Simulation summary

## Ag₄Zn₂Ga₅ (space group No. 12)
MS-PBEl results
remark: doubtful: it includes the strain energy of another functional's geometry
formation energy from the elements: -0.03 eV/atom

## AuNi3In (space group C2/m)
r2SCAN meta-GGA results
remark: doubtful: it includes the strain energy of another functional's geometry
formation energy from the elements: 0.07 eV/atom

## MgAgF₄ (space group No. 14)
r2SCAN meta-GGA results
formation energy from the elements: -2.52 eV/atom

## Sr₂RuCuZn₆ (space group No. 12)
r2SCAN meta-GGA results
formation energy from the elements: -0.18 eV/atom

## CsRbBrI (space group No. 123)
DFT (PBEsol) results
formation energy from the elements: -1.75 eV/atom

## Hf8C3As2N3 (space group P-3m1)
r2SCAN meta-GGA results
formation energy from the elements: -1.43 eV/atom

## Ga₅Al₃Sb₈ (space group No. 8)
HSE06 hybrid DFT results
formation energy from the elements: -0.26 eV/atom

## Mg2RhAu (space group Fm-3m)
DFT-LDA results
remark: doubtful: it includes the strain energy of another functional's geometry
formation energy from the elements: -0.55 eV/atom